Simulation summary

DFT-r2SCAN run on amorphous Ga-Zn-O with Ga:Zn = 2:1, O atom (bonded to 2 Ga and 1 Zn at 1.83 to 1.94 Å) (the higher in coupling of 2 such), defect-free, quenched sample 3 (remark: such values missed their lab check; a learned potential made the glass) finished: quadrupole coupling C_Q of ¹⁷O = 6.07 MHz, field-gradient asymmetry η = 0.87
DFT-r2SCAN run on GaP (F-43m) with Se on 3.12% of the P sites (7.7×10²⁰ cm⁻³), periodic array of neutral dopants, at the undoped r2SCAN lattice, no spin-orbit coupling (remark: not checked against measurements) finished: shift of the valence band edge on doping (aligned at the host's cores) = -0.059 eV, spectral weight kept by the valence band edge = 99 %, share of the valence band edge on Se = 1.8 %, shift of the conduction band edge on doping (aligned at the host's cores) = -0.067 eV, spectral weight kept by the conduction band edge = 88 %, share of the conduction band edge on Se = 3.5 %
HSE06 on r2SCAN geometries run on amorphous mixed oxide of indium, gallium and zinc in the atomic proportions 1:3:2, O atom (bonded to 3 Ga and 1 Zn; 2.63 Å from the defect) at interstitial H (charge -1; as a hydroxyl; nearest metals Ga at 2.4 Å, Ga at 2.7 Å, Ga at 2.7 Å, In at 2.7 Å and In at 2.8 Å) (remark: such values missed their lab check; a learned potential made the glass; metals trap two of the electrons, and in HSE06 such forms are almost never as stable as charge +1) finished: quadrupole coupling C_Q of ¹⁷O = -2.81 MHz
harmonic transition-state theory on r2SCAN+rVV10//rev-vdW-DF2 run on dmap* + HCOOH* → Hdmap* + HCOO* on Ni(111), Hdmap: 1-dimethylamino-2-propanol, dmap: 1-dimethylamino-2-propoxide (remark: the same calculation in rev-vdW-DF2 missed its lab check on barriers; no saddle was found on the path) finished: log10 of the forward rate constant in s⁻¹ (200 °C, per site at unit coverages) = 10.2, log10 of the forward rate constant in s⁻¹ (300 °C, per site at unit coverages) = 10.7, log10 of the forward rate constant in s⁻¹ (400 °C, per site at unit coverages) = 11.0, log10 of the backward rate constant in s⁻¹ (300 °C, per site at unit coverages) = 12.3
RPBE//r2SCAN+rVV10 run on β-ZrF4(-111), ligand transfer F* + B(CH3)3 → CH3* + BF(CH3)2, which hands CH3 to a top Zr atom (originally bonded to 6 F), 1.80 nm² cell (remark: r2SCAN+rVV10 missed its lab check on barriers; a lower path may exist) finished: activation barrier (from the adsorbed state) = 1.27 eV, transition-state energy (relative to the separated reactants) = 1.53 eV, reverse barrier (from the adsorbed products) = 0.20 eV, overall barrier (largest rise from any state to a later one, desorption included) = 1.53 eV
LAK on r2SCAN geometries run on amorphous Ga2O3, O atom (bonded to 3 Ga; 2.52 Å from the defect) at an O vacancy with one H 3.0 Å away (charge -1; as H on metal; the missing O was bonded to 3 Ga; the metals nearest to the vacant site are Ga at 1.0 Å, Ga at 1.8 Å, Ga at 2.5 Å, Ga at 3.0 Å and Ga at 3.2 Å) (remark: such values missed their lab check; a learned potential made the glass; metals trap two of the electrons; includes a lasting rearrangement of the glass) finished: quadrupole coupling C_Q of ¹⁷O = 3.05 MHz
DFT-r2SCAN run on heavily Se-doped 4H-SiC (P6_3mc) with 6.25% substitution on the C sublattice (3.0×10²¹ cm⁻³), periodic array of neutral dopants, site beside 4 Si (hexagonal), at the undoped r2SCAN lattice, site symmetry 3m, no spin-orbit coupling (remark: not checked against measurements; the structure may be peculiar to so small a cell; another form is close in energy, and other methods may prefer it; one dopant per cell can't show mixed charge states) finished: number of free carriers per dopant in the host's bands = 0.00
DFT-HSE06 run on monoclinic HfO2 (P21/c), F on O's site next to La on Hf's site, charge -1, spin 1/2, on the O site with 3 Hf at a mean 2.08 Å, about C1 symmetry, nucleus: Hf with 7 O at 2.05 to 2.23 Å, 3.54 Å from the atom with the most spin (remark: hardly checked against measurements for such a metal; this charge is never the stable one; the orbital term is left out, and may be large; the isotropic part lacks core polarization) finished: principal ¹⁷⁷Hf hyperfine value (smallest in size) = 12.4 MHz, principal ¹⁷⁷Hf hyperfine value (middle in size) = 13.4 MHz, principal ¹⁷⁷Hf hyperfine value (largest in size) = 13.6 MHz